DFT results

| compound | case | method | remark | result |
|---|---|---|---|---|
| amorphous Ga-Zn oxide (Ga:Zn = 1:5) | Zn atom (neighbours O at 1.93, 1.93 and 1.99 Å; nearest metal Zn at 2.53 Å; 2.21 Å from the defect) at an O vacancy (charge +1; the missing O was bonded to 5 Zn; nearest metals Zn at 2.2 Å, Zn at 2.2 Å, Zn at 2.3 Å, Zn at 2.4 Å and Zn at 2.7 Å) | LAK on r2SCAN geometries | a learned potential made the glass; it may ionize in a larger cell; this form is never the stable one in HSE06 | atomic s spin population ρs in the PAW sphere 0.031 electrons; p-projected spin density integrated over the atomic PAW sphere 0.039 electrons; spin-up minus spin-down d occupation in the atom's PAW sphere 0.015 electrons |
| low-density a-InGaZnO4 (ρ = 5.53 g/cm³) | In atom (neighbours O at 2.05, 2.09, 2.13, 2.16 and 2.26 Å; nearest metal Ga at 3.25 Å; 4.47 Å from the defect) at an O vacancy (charge +1; the missing O was bonded to 2 In and 1 Ga; nearest metals Ga at 1.9 Å, In at 1.9 Å, In at 2.5 Å, Zn at 3.2 Å and In at 3.5 Å) | r2SCAN | a learned potential made the glass; this form is never the stable one in HSE06 | atomic s spin population ρs in the PAW sphere 0.003 electrons; p-projected spin density integrated over the atomic PAW sphere 0.002 electrons; spin-up minus spin-down d occupation in the atom's PAW sphere 0.001 electrons |
| amorphous In-Ga-Zn oxide (In:Ga:Zn = 2:1:2) | O atom (neighbours Ga at 1.89 Å (which has 4 O), Zn at 1.97 Å (3 O), In at 2.24 Å (6 O), In at 2.50 Å (6 O); 3.17 Å from the defect) at an O vacancy (charge +1; the missing O was bonded to 2 In, 1 Ga and 1 Zn; nearest metals Zn at 1.9 Å, In at 2.2 Å, Ga at 2.4 Å, In at 2.6 Å and Zn at 3.1 Å) | LAK on r2SCAN geometries | a learned potential made the glass; it may ionize in a larger cell; this form is never the stable one in HSE06 | atomic s spin population ρs in the PAW sphere 0.007 electrons; p-projected spin density integrated over the atomic PAW sphere 0.032 electrons |
| amorphous Ga-Zn oxide (Ga:Zn = 5:1) | Ga atom (neighbours O at 1.85, 1.86, 1.91 and 1.96 Å; nearest metal Ga at 2.78 Å; 1.59 Å from the defect) at an O vacancy (charge +1; the missing O was bonded to 2 Ga and 1 Zn; nearest metals Ga at 1.6 Å, Ga at 1.7 Å, Zn at 2.2 Å, Ga at 2.9 Å and Ga at 3.2 Å) | LAK on r2SCAN geometries | a learned potential made the glass; this form is never the stable one in HSE06 | atomic s spin population ρs in the PAW sphere 0.043 electrons; p-projected spin density integrated over the atomic PAW sphere 0.045 electrons; spin-up minus spin-down d occupation in the atom's PAW sphere 0.012 electrons |